Calculated properties

| Crystal | Case | Functional | Remark | Result |
|---|---|---|---|---|
| vapor-phase oxidative addition (OA) step IrCl(CO)2 + HI → IrHClI(CO)2 | - | PW6B95-D3(BJ)//ωB97X-D3(BJ) | the same calculation in ωB97M-V missed its lab check on transition metals' reaction enthalpies | reaction enthalpy at 298 K -119.6 kJ/mol |
| bimolecular gas-phase exchange GaF3 + SiH(CH3)3 → GaHF2 + SiF(CH3)3 | - | CCSD(T)//ωB97X-D3(BJ) | not checked against measurements | reaction enthalpy at 298 K -99.6 kJ/mol |
| gas-phase oxygen transfer Rh(MeCp) + N2O → RhO(MeCp) + N2 | - | ωB97M-V//ωB97X-D3(BJ) | this method missed its lab check on transition metals' reaction enthalpies | reaction enthalpy at 298 K -257.5 kJ/mol; Gibbs energy of reaction at 100 °C and 1 bar -252.6 kJ/mol; Gibbs energy of reaction at 200 °C and 1 bar -250.9 kJ/mol; Gibbs energy of reaction at 300 °C and 1 bar -249.2 kJ/mol; Gibbs energy of reaction at 400 °C and 1 bar -247.5 kJ/mol |
| reaction RuCl4(g) + Si2Cl6(g) → Ru(SiCl3)Cl3(g) + SiCl4(g) | - | PBE0-D3(BJ)//ωB97X-D3(BJ) | not checked against measurements; a ground state's spin is unsure | reaction enthalpy at 298 K -131.5 kJ/mol |
| bimolecular gas-phase exchange HfH3(CH3O) + BH3 → HfH4 + BH2OCH3 | - | PBE0-D3(BJ)//ωB97X-D3(BJ) | not checked against measurements | reaction enthalpy at 298 K 65.4 kJ/mol |
| the gas-phase protolysis WO(NH2)F3 + NH3 → WO(NH2)2F2 + HF | - | CCSD(T)//ωB97X-D3(BJ) | the same calculation in ωB97M-V missed its lab check on transition metals' reaction enthalpies | reaction enthalpy at 298 K 30.1 kJ/mol |
| gas-phase conversion of MoOCl3F to MoOCl2F2 via protonolysis by HF with release of HCl | - | PW6B95-D3(BJ)//ωB97X-D3(BJ) | the same calculation in ωB97M-V missed its lab check on transition metals' reaction enthalpies | reaction enthalpy at 298 K -13.2 kJ/mol |
| gas-phase conversion of MoCl4 to MoBrCl3 via protonolysis by HBr with release of HCl | - | ωB97M-V//ωB97X-D3(BJ) | this method missed its lab check on transition metals' reaction enthalpies | reaction enthalpy at 298 K -5.9 kJ/mol; Gibbs energy of reaction at 100 °C and 1 bar -8.9 kJ/mol; Gibbs energy of reaction at 200 °C and 1 bar -9.6 kJ/mol; Gibbs energy of reaction at 300 °C and 1 bar -10.2 kJ/mol; Gibbs energy of reaction at 400 °C and 1 bar -10.8 kJ/mol |
| bimolecular gas-phase exchange Nb(CH3)3Cl2 + Zn(C2H5)2 → Nb(C2H5)(CH3)3Cl + Zn(C2H5)Cl | - | PW6B95-D3(BJ)//ωB97X-D3(BJ) | not checked against measurements | reaction enthalpy at 298 K 14.8 kJ/mol |
| gas-phase conversion of Ga(C2H5)2(OH) to Ga(C2H5)(OH)2 via protonolysis by H2O with release of C2H6 | - | ωB97M-V//ωB97X-D3(BJ) | - | reaction enthalpy at 298 K -81.6 kJ/mol; Gibbs energy of reaction at 100 °C and 1 bar -81.4 kJ/mol; Gibbs energy of reaction at 200 °C and 1 bar -81.7 kJ/mol; Gibbs energy of reaction at 300 °C and 1 bar -82.0 kJ/mol; Gibbs energy of reaction at 400 °C and 1 bar -82.3 kJ/mol |
| gas-phase ligand exchange Rh(Me-amd)(CO)2 + Zn(C2H5)2 → Rh(C2H5)(CO)2 + Zn(Me-amd)(C2H5) | Me-amd: N,N'-dimethylacetamidinate | ωB97M-V//ωB97X-D3(BJ) | not checked against measurements | reaction enthalpy at 298 K 18.1 kJ/mol; Gibbs energy of reaction at 100 °C and 1 bar 17.8 kJ/mol; Gibbs energy of reaction at 200 °C and 1 bar 17.4 kJ/mol; Gibbs energy of reaction at 300 °C and 1 bar 17.0 kJ/mol; Gibbs energy of reaction at 400 °C and 1 bar 16.5 kJ/mol |
| gas-phase conversion of SiH2ClOH to SiH2(OH)2 via protonolysis by H2O with release of HCl | - | PBE0-D3(BJ)//ωB97X-D3(BJ) | - | reaction enthalpy at 298 K -1.0 kJ/mol |
| gas-phase conversion of Mo(NH2)Cl3 to Mo(NH2)2Cl2 via protonolysis by NH3 with release of HCl | - | PW6B95-D3(BJ)//ωB97X-D3(BJ) | the same calculation in ωB97M-V missed its lab check on transition metals' reaction enthalpies | reaction enthalpy at 298 K 59.9 kJ/mol |
| the gas-phase ligand exchange AlF3 + SiCl(CH3)3 → AlClF2 + SiF(CH3)3 | - | CCSD(T)//ωB97X-D3(BJ) | not checked against measurements | reaction enthalpy at 298 K -15.3 kJ/mol |
| gas-phase conversion of RuCl2(CO)3 to Ru(CH3O)Cl(CO)3 via protonolysis by CH3OH with release of HCl | - | PW6B95-D3(BJ)//ωB97X-D3(BJ) | the same calculation in ωB97M-V missed its lab check on transition metals' reaction enthalpies | reaction enthalpy at 298 K 55.3 kJ/mol |
| addition RuOF4(g) + HF(g) → Ru(OH)F5(g) | - | ωB97M-V//ωB97X-D3(BJ) | not checked against measurements; spin-contaminated | reaction enthalpy at 298 K 82.2 kJ/mol; Gibbs energy of reaction at 100 °C and 1 bar 121.9 kJ/mol; Gibbs energy of reaction at 200 °C and 1 bar 132.4 kJ/mol; Gibbs energy of reaction at 300 °C and 1 bar 142.7 kJ/mol; Gibbs energy of reaction at 400 °C and 1 bar 152.8 kJ/mol |